Computed values

## zinc-blende CdSe (1 1 0), 10.8 Å thick
SevenNet-0 (machine-learned potential) results
surface energy σ: 0.27 J m⁻²

## NiAgIn3 (P3m1)
PET-OMat-S (machine-learned potential) results
lowest zone-centre optic mode frequency (negative when imaginary): 67.93 cm⁻¹

## PbSiC2 (P3m1), Ga_Si center (site 2 of 3), site fraction 1/9
DFT-r2SCAN results
ΔE_sub: 0.85 eV

## Sn3GeSi4C8 (R3m)
mBJ results
harmonic mean of the directional hole effective masses: 0.469 m_e

## WTaSi4 (1 0 0) (Cmmm), 4.6 Å thick
DFT (LDA) results
remark: doubtful: it includes the strain energy of another functional's geometry
surface energy σ: 2.45 J m⁻²

## ordered Hg0.5Zn0.25Cd0.25Te (I-42m)
DFT-r2SCAN results
effective mass of electrons: 0.04 m_e

## Hf2ZrCN (11-20) (R3m), 4.9 Å thick
DFT-r2SCAN results
density of electronic states g(E) within roughly 0.2 eV on either side of the Fermi level: 0.818 states/eV per atom

## L10 NiPt (1 0 1) (P4/mmm), 8.7 Å thick
DFT-r2SCAN results
magnetic moment per atom: 0.71 μB/atom